YGaS₃ in #62 by DFT-PBEsol => hole conductivity effective mass (directional harmonic mean) 0.521 mₑ
Ga₃AlP₂SbAs in #1, under an applied pressure of 2 GPa by DFT-r2SCAN => hole conductivity effective mass (directional harmonic mean) 0.206 mₑ
C₇H₆As₂ in #4, fixed C₇H₆P₂ cell by r2SCAN+D3(BJ) (remark: doubtful) => hole conductivity effective mass (directional harmonic mean) 1.752 mₑ
C₁₇H₁₀N₅O₈S₄ in #2 by rVV10 (remark: doubtful) => hole conductivity effective mass (directional harmonic mean) 2.870 mₑ